Calculated properties

Within HSE06-D3(BJ) on r²SCAN+rVV10 geometries, a bilayer of boron phosphide on WSSe (Se-W-S from the bottom) in AbA Ac stacking (sites lettered from the bottom, anions in capitals, strained to a common lattice) (remark: not checked against measurements; sensitive to the layer spacing, which this method didn't relax) is found to have an energy relative to AbA Ba stacking of 41.12 meV per unit cell.